DFT results

crystal  space group  case  theory  energy of formation for net charge +3 with the electron chemical potential at the VBM [eV]  energy of formation for net charge +2 with the electron chemical potential at the VBM [eV]  energy of formation for net charge +1 with the electron chemical potential at the VBM [eV]  energy of formation for net charge 0 with the electron chemical potential at the VBM [eV]  energy of formation for net charge -1 with the electron chemical potential at the VBM [eV]  energy of formation for net charge -2 with the electron chemical potential at the VBM [eV]
ordered Mg₀.₇₅Zn₀.₂₅Te  P4̄3m, No. 215  native Te interstitial, growth conditions giving the lowest defect formation energy  r²SCAN+rVV10 with HSE06 band edges  1.74  1.25  1.31  1.67  4.15  6.07